Computed values

- CdSe/Zn₀.₅₆₂₅Cd₀.₄₃₇₅Se₀.₉₃₇₅Te₀.₀₆₂₅ heterostructure on a (001) Zn₀.₁₂₅Cd₀.₈₇₅Se substrate: HSE06 with spin–orbit coupling CBO (Zn₀.₅₆₂₅Cd₀.₄₃₇₅Se₀.₉₃₇₅Te₀.₀₆₂₅ relative to CdSe) 0.321 eV, VBO (CdSe relative to Zn₀.₅₆₂₅Cd₀.₄₃₇₅Se₀.₉₃₇₅Te₀.₀₆₂₅) -0.169 eV, calculated band gap E_g of CdSe 1.37 eV, calculated band gap E_g of Zn₀.₅₆₂₅Cd₀.₄₃₇₅Se₀.₉₃₇₅Te₀.₀₆₂₅ 1.53 eV